Task: estimate the DFT (r2SCAN) result for LuCu2Si (#63) (biaxial ε∥ = +1%, (100) plane).
Answer: calculated band-gap energy 0.0 eV

Q: What does vdW-DF3-opt2 give for Au8Zn2Sn (#12)?
A: The calculated band-gap energy is 0.0 eV.